We ran r²SCAN on V(O)-H(i) in hexagonal lanthanum(III) oxide (charge +1, at a 6-fold site of O, D3d symmetry) (remark: the H fills the vacancy) and found that its ⟨d(H–La)⟩ (defect H, 6 neighbors, 70-site cell, 1 k-point) is 2.811 Å and its total spin magnetic moment is 0 μB.

When vacancy-mediated migration of W in RhAl (rhodium aluminide) in Pm-3m (on the Al sublattice, in a pair with one Al vacancy) is calculated with r²SCAN (remark: not checked against measurements; activation energies built on it missed their lab check), the 3D migration barrier is 3.56 eV and the energy of the highest solute–vacancy exchange transition state above the lowest-energy solute–vacancy pair is 3.56 eV.

We ran rev-vdW-DF2//r2SCAN+rVV10 on the reaction Cd* + 2 F* + SiI4(g) → Cd vacancy + CdFI(g) + SiFI3(g) at a top Cd atom (originally bonded to 7 F) on (111) facet of CdF2 (surface unit cell of 1.50 nm²) (remark: r2SCAN+rVV10 missed its lab check on which materials etch) and found that its overall reaction energy per removed atom is 2.08 eV.

When solid Ga2(C7H16NO)2(tBu)4 (C7H16NO has SMILES CC(C)(C)NCCC[O-]) (ordered model of a disordered molecular solid, C2/c symmetry, primitive-cell Z = 4) is calculated with rev-vdW-DF2, the mean distance between bonded gallium and oxygen atoms is 1.989 Å, the mean distance between bonded gallium and carbon atoms is 2.026 Å, the nearest H–H distance between neighbouring molecules is 2.20 Å, the shortest intermolecular C···H distance is 2.81 Å and the nearest C–C distance between neighbouring molecules is 3.59 Å.

When an O vacancy near the HfO2-on-Si(001) interface after F addition to the defect (a-HfO2, 1.1 Å from interface 1 = upper Si(001) surface in contact with HfO2) is calculated with HSE (remark: one site in one model; this method missed its lab check), the isotropic Si-29 hyperfine coupling constant of the atom with the largest spin density, charge state 0 is -310.0 MHz.

We ran transition-state theory on r2SCAN+rVV10 on a single Zr atom adsorbed on monolayer MoTe2 (remark: this method missed its lab check on barriers) and found that its single-path hopping rate in the most favourable direction at 25 °C is 280000 s⁻¹, its single-path hopping rate in the most favourable direction at 100 °C is 8.3e+06 s⁻¹, its single-path hopping rate in the most favourable direction at 250 °C is 4e+08 s⁻¹ and its single-path hopping rate in the most favourable direction at 400 °C is 3.4e+09 s⁻¹.

We ran harmonic transition-state theory on RPBE//rev-vdW-DF2 on the reaction Ru(EtCp)2* → Ru(EtCp)* + (EtCp)* on Ru(10-15) precovered with 5.9 O per nm² (1.69 nm² surface supercell) (remark: the layer rearranges into a higher form than its reference, and a lower one may exist; the search may have missed a lower arrangement of the layer; may be too fast, as any rise to the separated fragments isn't counted) and found that its decadic logarithm of the reactive sticking coefficient at 300 °C in the absence of blocking by the layer is -15.3.

When C(O) in B4 zinc(II) oxide (net magnetization 0 μB (q = +6), 1 μB (q = +5), metastable geometry for q = +6) is calculated with DD-r2SCAN (remark: one charge is never the lowest (negative U); an unsure charge correction; one vibration describes it poorly; such values missed their lab check), the Huang–Rhys factor in charge state +6, starting from the geometry of charge state +5 is 88, the energy of the effective phonon mode at charge +6, 1D configuration coordinate for the +6/+5 transition is 17 meV and the energy of the effective phonon mode at charge +5, 1D configuration coordinate for the +6/+5 transition is 15 meV.